First-principles data

vdW-DF-cx predicts that Zn3CdAl2P2N8 in P1 (remark: doubtful: it includes the strain energy of another functional's geometry) has a ΔH_f of -0.8 eV/atom.
r²SCAN+rVV10 predicts that Pb2AlTaO6 in No. 225 has a ΔH_f of -2.5 eV/atom.
rev-vdW-DF2 gives Ta2NbRe in No. 225 a ΔH_f of -0.2 eV/atom.
MACE-MPA-0 (machine-learned potential) predicts that Cr3Si-type Mo3Sn has a ΔH_f of 0.0 eV/atom.
MS-PBEl gives Ta2Co in No. 140 (remark: doubtful: it includes the strain energy of another functional's geometry) a ΔH_f of -0.2 eV/atom.
DFT-HSE06 predicts that CsNaLiAs in No. 160 has a ΔH_f of -0.5 eV/atom.
rev-vdW-DF2 gives ZrIr7 in No. 225 (remark: doubtful: it includes the strain energy of another functional's geometry) a ΔH_f of -0.3 eV/atom.
SOGGA predicts that SrAlInSnO6 in No. 146 (remark: doubtful: it includes the strain energy of another functional's geometry) has a ΔH_f of -2.3 eV/atom.
rSCAN gives MgAu2Sn in No. 123 a ΔH_f of -0.3 eV/atom.
DFT-HSE06 predicts that Sn3NiN in Cmcm has a ΔH_f of 0.4 eV/atom.
DFT (LDA) gives In4RhCu in No. 97 (remark: doubtful: it includes the strain energy of another functional's geometry) a ΔH_f of -0.2 eV/atom.
DFT (LDA) gives ordered Mg0.2Cd0.8O in No. 87 (remark: doubtful: it includes the strain energy of another functional's geometry) a ΔH_f of -1.6 eV/atom.